α-cristobalite SiO2(101) with a single-silanol surface concentration of 4.9 × 10¹⁴ cm⁻², reaction O-H* + GeF4 → O-GeF3* + HF (first ligand exchange), simulation box cross-sectional area: 1.63 nm2; HSE06-D3(BJ)//r2SCAN+rVV10 with a CCSD(T) cluster correction (remark: not checked against measurements); ΔE_ads of the pre-reaction complex (negative when bound): -0.47 eV; reaction energy from separated reactants to separated products: -0.26 eV